## LuPdGa2 [Cmcm], at the r2SCAN equilibrium geometry, lattice constants ordered a < c < b
r2SCAN + Boltzmann transport with a constant mean free path results
remark: not checked against measurements
orbital magnetoresistance with the field perpendicular to the current (three-axis average, field × mean free path = 100 T nm): 0.94 %
orbital magnetoresistance with the field perpendicular to the current (three-axis average, field × mean free path = 1000 T nm): 27 %
orbital magnetoresistance with field parallel to current (average of three axes, B times mean free path = 100 T nm): 0.37 %
orbital magnetoresistance with field parallel to current (average of three axes, B times mean free path = 1000 T nm): 11 %

## CrSi2-type NbGe2, cell and coordinates from the r²SCAN meta-GGA
r2SCAN with spin–orbit coupling + Boltzmann transport with a constant mean free path results
remark: not checked against measurements
orbital magnetoresistance with the field perpendicular to the current (three-axis average, field × mean free path = 100 T nm): 1.3 %
orbital magnetoresistance with the field perpendicular to the current (three-axis average, field × mean free path = 1000 T nm): 40 %
orbital magnetoresistance with field parallel to current (average of three axes, B times mean free path = 100 T nm): 0.63 %
orbital magnetoresistance with field parallel to current (average of three axes, B times mean free path = 1000 T nm): 18 %

## NbRh3 [P63/mmc], r2SCAN structure
LAK + Boltzmann transport with a constant mean free path results
remark: not checked against measurements
orbital magnetoresistance with the field perpendicular to the current (three-axis average, field × mean free path = 100 T nm): 2.2 %
orbital magnetoresistance with the field perpendicular to the current (three-axis average, field × mean free path = 1000 T nm): 35 %
orbital magnetoresistance with field parallel to current (average of three axes, B times mean free path = 100 T nm): 0.44 %
orbital magnetoresistance with field parallel to current (average of three axes, B times mean free path = 1000 T nm): 5.6 %

## TiPtSi [Pnma], at the r2SCAN equilibrium geometry, lattice constants ordered b < a < c
PBEsol + Boltzmann transport with a constant mean free path results
remark: not checked against measurements
orbital magnetoresistance with the field perpendicular to the current (three-axis average, field × mean free path = 100 T nm): 3.7 %
orbital magnetoresistance with the field perpendicular to the current (three-axis average, field × mean free path = 1000 T nm): 140 %
orbital magnetoresistance with field parallel to current (average of three axes, B times mean free path = 100 T nm): 0.85 %
orbital magnetoresistance with field parallel to current (average of three axes, B times mean free path = 1000 T nm): 16 %

## CrB-type VB [Cmcm], r2SCAN structure, axes c < a < b
r2SCAN + Boltzmann transport with a constant mean free path results
remark: not checked against measurements
orbital magnetoresistance with the field perpendicular to the current (three-axis average, field × mean free path = 100 T nm): 1.4 %
orbital magnetoresistance with the field perpendicular to the current (three-axis average, field × mean free path = 1000 T nm): 47 %
orbital magnetoresistance with field parallel to current (average of three axes, B times mean free path = 100 T nm): 0.96 %
orbital magnetoresistance with field parallel to current (average of three axes, B times mean free path = 1000 T nm): 30 %

## KCu4As2 [R-3m], cell and coordinates from the r²SCAN meta-GGA
PBEsol + Boltzmann transport with a constant mean free path results
remark: not checked against measurements
orbital magnetoresistance with the field perpendicular to the current (three-axis average, field × mean free path = 100 T nm): 1.3 %
orbital magnetoresistance with the field perpendicular to the current (three-axis average, field × mean free path = 1000 T nm): 45 %
orbital magnetoresistance with field parallel to current (average of three axes, B times mean free path = 100 T nm): 1.0 %
orbital magnetoresistance with field parallel to current (average of three axes, B times mean free path = 1000 T nm): 14 %

## YTe3 [Cmcm], r2SCAN structure, axes a < c < b
r2SCAN with spin–orbit coupling + Boltzmann transport with a constant mean free path results
remark: not checked against measurements; without dispersion, so weakly bound layers or chains may lie too far apart
orbital magnetoresistance with the field perpendicular to the current (three-axis average, field × mean free path = 100 T nm): 1.2 %
orbital magnetoresistance with the field perpendicular to the current (three-axis average, field × mean free path = 1000 T nm): 73 %
orbital magnetoresistance with field parallel to current (average of three axes, B times mean free path = 100 T nm): 0.52 %
orbital magnetoresistance with field parallel to current (average of three axes, B times mean free path = 1000 T nm): 11 %

## Li2Pd [P6/mmm], cell and coordinates from the r²SCAN meta-GGA
HSE06 + Boltzmann transport with a constant mean free path results
remark: not checked against measurements; the lattice has imaginary phonons at 295 K in one or more functionals
orbital magnetoresistance with the field perpendicular to the current (three-axis average, field × mean free path = 100 T nm): 0.34 %
orbital magnetoresistance with the field perpendicular to the current (three-axis average, field × mean free path = 1000 T nm): 16 %
orbital magnetoresistance with field parallel to current (average of three axes, B times mean free path = 100 T nm): 0.14 %
orbital magnetoresistance with field parallel to current (average of three axes, B times mean free path = 1000 T nm): 6.6 %

## Lu2Ni12As7 [P-6], cell and coordinates from the r²SCAN meta-GGA
LAK + Boltzmann transport with a constant mean free path results
remark: not checked against measurements
orbital magnetoresistance with the field perpendicular to the current (three-axis average, field × mean free path = 100 T nm): 2.4 %
orbital magnetoresistance with the field perpendicular to the current (three-axis average, field × mean free path = 1000 T nm): 80 %
orbital magnetoresistance with field parallel to current (average of three axes, B times mean free path = 100 T nm): 1.1 %
orbital magnetoresistance with field parallel to current (average of three axes, B times mean free path = 1000 T nm): 21 %

## A15 Mo3Os, cell and coordinates from the r²SCAN meta-GGA
r2SCAN + Boltzmann transport with a constant mean free path results
remark: not checked against measurements
orbital magnetoresistance with the field perpendicular to the current (three-axis average, field × mean free path = 100 T nm): 3.7 %
orbital magnetoresistance with the field perpendicular to the current (three-axis average, field × mean free path = 1000 T nm): 79 %
orbital magnetoresistance with field parallel to current (average of three axes, B times mean free path = 100 T nm): 1.4 %
orbital magnetoresistance with field parallel to current (average of three axes, B times mean free path = 1000 T nm): 20 %

## NaLuPd6O8 [Pm-3], cell and coordinates from the r²SCAN meta-GGA
r2SCAN with spin–orbit coupling + Boltzmann transport with a constant mean free path results
remark: not checked against measurements; it has a gap, or nearly one, in some functional, so may be no metal
orbital magnetoresistance with the field perpendicular to the current (three-axis average, field × mean free path = 100 T nm): 4.5 %
orbital magnetoresistance with the field perpendicular to the current (three-axis average, field × mean free path = 1000 T nm): 150 %
orbital magnetoresistance with field parallel to current (average of three axes, B times mean free path = 100 T nm): 1.4 %
orbital magnetoresistance with field parallel to current (average of three axes, B times mean free path = 1000 T nm): 20 %

## A15 Nb3In, cell and coordinates from the r²SCAN meta-GGA
PBEsol + Boltzmann transport with a constant mean free path results
remark: not checked against measurements; the lattice has imaginary phonons at 295 K in one or more functionals
orbital magnetoresistance with the field perpendicular to the current (three-axis average, field × mean free path = 100 T nm): 3.0 %
orbital magnetoresistance with the field perpendicular to the current (three-axis average, field × mean free path = 1000 T nm): 69 %
orbital magnetoresistance with field parallel to current (average of three axes, B times mean free path = 100 T nm): 1.0 %
orbital magnetoresistance with field parallel to current (average of three axes, B times mean free path = 1000 T nm): 11 %

## YAu [Cmcm], at the r2SCAN equilibrium geometry, lattice constants ordered a < c < b
r2SCAN with spin–orbit coupling + Boltzmann transport with a constant mean free path results
remark: not checked against measurements
orbital magnetoresistance with the field perpendicular to the current (three-axis average, field × mean free path = 100 T nm): 0.99 %
orbital magnetoresistance with the field perpendicular to the current (three-axis average, field × mean free path = 1000 T nm): 36 %
orbital magnetoresistance with field parallel to current (average of three axes, B times mean free path = 100 T nm): 0.47 %
orbital magnetoresistance with field parallel to current (average of three axes, B times mean free path = 1000 T nm): 16 %

## Nb3AsTe3 [P6_3/m], cell and coordinates from the r²SCAN meta-GGA
HSE06 + Boltzmann transport with a constant mean free path results
remark: not checked against measurements
orbital magnetoresistance with the field perpendicular to the current (three-axis average, field × mean free path = 100 T nm): 3.4 %
orbital magnetoresistance with the field perpendicular to the current (three-axis average, field × mean free path = 1000 T nm): 98 %
orbital magnetoresistance with field parallel to current (average of three axes, B times mean free path = 100 T nm): 1.6 %
orbital magnetoresistance with field parallel to current (average of three axes, B times mean free path = 1000 T nm): 39 %

## Hf2Pd [I4/mmm], r2SCAN structure
LAK + Boltzmann transport with a constant mean free path results
remark: not checked against measurements
orbital magnetoresistance with the field perpendicular to the current (three-axis average, field × mean free path = 100 T nm): 0.59 %
orbital magnetoresistance with the field perpendicular to the current (three-axis average, field × mean free path = 1000 T nm): 21 %
orbital magnetoresistance with field parallel to current (average of three axes, B times mean free path = 100 T nm): 0.28 %
orbital magnetoresistance with field parallel to current (average of three axes, B times mean free path = 1000 T nm): 11 %

## ZrAl3-type Pd3Tl, cell and coordinates from the r²SCAN meta-GGA
r2SCAN + Boltzmann transport with a constant mean free path results
remark: not checked against measurements
orbital magnetoresistance with the field perpendicular to the current (three-axis average, field × mean free path = 100 T nm): 3.4 %
orbital magnetoresistance with the field perpendicular to the current (three-axis average, field × mean free path = 1000 T nm): 100 %
orbital magnetoresistance with field parallel to current (average of three axes, B times mean free path = 100 T nm): 2.2 %
orbital magnetoresistance with field parallel to current (average of three axes, B times mean free path = 1000 T nm): 61 %

## Ta5B6 [Cmmm], at the r2SCAN equilibrium geometry, lattice constants ordered a < c < b
HSE06 + Boltzmann transport with a constant mean free path results
remark: not checked against measurements
orbital magnetoresistance with the field perpendicular to the current (three-axis average, field × mean free path = 100 T nm): 1.9 %
orbital magnetoresistance with the field perpendicular to the current (three-axis average, field × mean free path = 1000 T nm): 52 %
orbital magnetoresistance with field parallel to current (average of three axes, B times mean free path = 100 T nm): 0.67 %
orbital magnetoresistance with field parallel to current (average of three axes, B times mean free path = 1000 T nm): 13 %

## HfWSi [Pnma], at the r2SCAN equilibrium geometry, lattice constants ordered b < a < c
LAK + Boltzmann transport with a constant mean free path results
remark: not checked against measurements
orbital magnetoresistance with the field perpendicular to the current (three-axis average, field × mean free path = 100 T nm): 3.2 %
orbital magnetoresistance with the field perpendicular to the current (three-axis average, field × mean free path = 1000 T nm): 82 %
orbital magnetoresistance with field parallel to current (average of three axes, B times mean free path = 100 T nm): 1.4 %
orbital magnetoresistance with field parallel to current (average of three axes, B times mean free path = 1000 T nm): 29 %

## Pd3Si [Pnma], r2SCAN structure, axes c < a < b
r2SCAN + Boltzmann transport with a constant mean free path results
remark: not checked against measurements
orbital magnetoresistance with the field perpendicular to the current (three-axis average, field × mean free path = 100 T nm): 3.1 %
orbital magnetoresistance with the field perpendicular to the current (three-axis average, field × mean free path = 1000 T nm): 84 %
orbital magnetoresistance with field parallel to current (average of three axes, B times mean free path = 100 T nm): 1.9 %
orbital magnetoresistance with field parallel to current (average of three axes, B times mean free path = 1000 T nm): 30 %

## Rh2Sb [Pnma], at the r2SCAN equilibrium geometry, lattice constants ordered b < a < c
LAK + Boltzmann transport with a constant mean free path results
remark: not checked against measurements
orbital magnetoresistance with the field perpendicular to the current (three-axis average, field × mean free path = 100 T nm): 1.9 %
orbital magnetoresistance with the field perpendicular to the current (three-axis average, field × mean free path = 1000 T nm): 57 %
orbital magnetoresistance with field parallel to current (average of three axes, B times mean free path = 100 T nm): 0.86 %
orbital magnetoresistance with field parallel to current (average of three axes, B times mean free path = 1000 T nm): 17 %

## LuPtP [P-6m2], cell and coordinates from the r²SCAN meta-GGA
LAK + Boltzmann transport with a constant mean free path results
remark: not checked against measurements; the lattice has imaginary phonons at 295 K in one or more functionals
orbital magnetoresistance with the field perpendicular to the current (three-axis average, field × mean free path = 100 T nm): 0.21 %
orbital magnetoresistance with the field perpendicular to the current (three-axis average, field × mean free path = 1000 T nm): 12 %
orbital magnetoresistance with field parallel to current (average of three axes, B times mean free path = 100 T nm): 0.033 %
orbital magnetoresistance with field parallel to current (average of three axes, B times mean free path = 1000 T nm): 2.0 %

## BaPdAs [P-6m2], cell and coordinates from the r²SCAN meta-GGA
PBEsol + Boltzmann transport with a constant mean free path results
remark: not checked against measurements; without dispersion, so weakly bound layers or chains may lie too far apart
orbital magnetoresistance with the field perpendicular to the current (three-axis average, field × mean free path = 100 T nm): 0.19 %
orbital magnetoresistance with the field perpendicular to the current (three-axis average, field × mean free path = 1000 T nm): 12 %
orbital magnetoresistance with field parallel to current (average of three axes, B times mean free path = 100 T nm): 0.091 %
orbital magnetoresistance with field parallel to current (average of three axes, B times mean free path = 1000 T nm): 2.9 %

## V2CAs MAX phase, cell and coordinates from the r²SCAN meta-GGA
LAK + Boltzmann transport with a constant mean free path results
remark: not checked against measurements
orbital magnetoresistance with the field perpendicular to the current (three-axis average, field × mean free path = 100 T nm): 0.69 %
orbital magnetoresistance with the field perpendicular to the current (three-axis average, field × mean free path = 1000 T nm): 24 %
orbital magnetoresistance with field parallel to current (average of three axes, B times mean free path = 100 T nm): 0.31 %
orbital magnetoresistance with field parallel to current (average of three axes, B times mean free path = 1000 T nm): 11 %

## Tl [Fm-3m], cell and coordinates from the r²SCAN meta-GGA
r2SCAN + Boltzmann transport with a constant mean free path results
remark: not checked against measurements; the lattice has imaginary phonons at 295 K in one or more functionals
orbital magnetoresistance with the field perpendicular to the current (three-axis average, field × mean free path = 100 T nm): 0.56 %
orbital magnetoresistance with the field perpendicular to the current (three-axis average, field × mean free path = 1000 T nm): 17 %
orbital magnetoresistance with field parallel to current (average of three axes, B times mean free path = 100 T nm): 0.34 %
orbital magnetoresistance with field parallel to current (average of three axes, B times mean free path = 1000 T nm): 8.2 %